Q: What does r2SCAN give for CdLa2MnO6 (space group R3) (R3 order with 57% unlike pairs)?
A: The net magnetization is 0.30 μB per atom.